PBEsol run on tetragonal Sr2Rh3PdGe4 (P-4m2), V_Ge (q = 0) (site 1 of 3), 30-atom cell, μ_i = μ_i(pure element) finished: defect formation energy = 1.8 eV
HSE06 run on B2 osmium monosilicide, V_Os (q = 0), 32-atom cell, Si-rich growth conditions (remark: doubtful: it includes the strain energy of another functional's geometry) finished: defect formation energy = 1.5 eV
MACE-MPA-0 (machine-learned potential) run on ordered Zr0.75Ti0.25S2, V_Zr (q = 0) in a sheet, 36-atom cell, μ_i = μ_i(pure element) finished: defect formation energy = 5.8 eV
r2SCAN+rVV10 run on Ca3Ni4Sn4 (I-43m), neutral Ni vacancy, 33-atom cell, from the pure elements finished: defect formation energy = 0.9 eV
r2SCAN run on monoclinic ordered Cd0.25Zn0.75O (P2_1), V_Cd (q = 0), 32-atom cell, μ_i = μ_i(pure element) finished: defect formation energy = 4.8 eV
PBEsol run on monoclinic Li2ThTl2S4 (C2/m), Tl_i (q = 0), 36-atom cell, μ_i = μ_i(pure element) (remark: doubtful: this method may have relaxed the cell to another structure than the given one) finished: defect formation energy = 1.6 eV
PBEsol+D3 run on Mg2SeI2, V_Se (q = 0) in a sheet, 35-atom cell, μ_i = μ_i(pure element) (remark: doubtful: it includes the strain energy of another functional's geometry) finished: defect formation energy = 4.5 eV
r2SCAN+D3(BJ) run on TaNb2WS8 (R3m), neutral S vacancy (site 6 of 8), 36-atom cell, from the pure elements finished: defect formation energy = 2.6 eV
PBEsol run on tetragonal FrMnSb (P4/nmm), Fr_i (q = 0), 24-atom cell, μ_i = μ_i(pure element) finished: defect formation energy = 3.0 eV
PBEsol run on Pt3Se4Te2, neutral Se vacancy (site 1 of 4) in a sheet, 27-atom cell, from the pure elements finished: defect formation energy = 2.0 eV
r2SCAN run on orthorhombic NiCu5 (Amm2), V_Cu (q = 0) (site 3 of 5), 36-atom cell, Ni-rich growth conditions finished: defect formation energy = 1.1 eV
PBEsol run on orthorhombic Ca5MgGa2 (Fmmm), V_Ga (q = 0), 32-atom cell, μ_i = μ_i(pure element) finished: defect formation energy = 1.3 eV